Computed values

- KCrO2 (potassium chromite) (R3m, #160): PBE calculated band gap 1.88 eV
- Hf4CoP (P4/mcc, #124): r2SCAN calculated band gap 0.00 eV
- AgHSe (Ama2, #40): r2SCAN calculated band gap 0.71 eV
- NaBeAs (P213, #198): HSE06 calculated band gap 1.97 eV